Simulation summary

Compound	Space group	System	Theory	Remark	a<sub>iso</sub>(²⁷Al) [MHz]	²⁷Al anisotropic hyperfine constant b (A∥ = a + 2b) [MHz]
alpha-Al2O3	R-3c	interstitial Mo, charge +2, spin 1, about S6 symmetry, nucleus: Al with 6 O at 1.82 to 2.00 Å, 3.71 Å from the atom with the most spin, mean of 6 alike	r2SCAN on HSE06 geometries	the isotropic part lacks core polarization	3.66	0.58
AlN	-	complex formed by a zirconium substitutional on aluminum and a germanium substitutional on aluminum, charge +1, spin 1/2, about Cs symmetry, nucleus: Al with 4 N at 1.87 to 1.93 Å, 3.0 Å from the atom with the most spin	DD-PBE0 on HSE06 geometries	this charge is never the stable one; the isotropic part lacks core polarization	21.1	0.38